MS0 run on UPd2Sn3 (P6/mmm) (remark: not the ground state; doubtful: it includes the strain energy of another functional's geometry) finished: formation energy from the elements = -0.13 eV atom⁻¹
B1WC run on CuAgCdSiSe2Te2 (Ama2) (remark: doubtful: it includes the strain energy of another functional's geometry) finished: energy relative to the ordered C2 structure = 7.597 meV per atom
SevenNet-0 (machine-learned potential) run on PbSi5 (Fmm2), -3% uniaxial strain along [100], other dimensions held finished: E_strain = 7.451 meV per atom, axial stress under uniaxial loading (tensile positive) = -3.134 GPa
r²SCAN+D3(BJ) run on Ni5AlSe2 (I4/mmm), +2.25% biaxial strain in the (001) plane finished: electronic DOS in a window of about ±0.2 eV centered on the Fermi energy = 0.551 states/eV per atom, E_strain = 5.991 meV per atom, avg. in-plane stress (+ = tension) = 2.965 GPa
r²SCAN0 run on Mg6SnO8 (Fm-3m), +1.5% biaxial strain in the (001) plane finished: calculated direct band gap = 6.614 eV
r2SCAN meta-GGA run on IrRh3Al12 (Imm2) finished: volume = 15.2 Å3/atom
DFT (PBEsol) run on W3VMn8 (P3m1) finished: formation energy from the elements = -0.15 eV atom⁻¹
HSE06 hybrid DFT run on CdPb4Se3Te2 (Cm) finished: calculated E_gap = 1.00 eV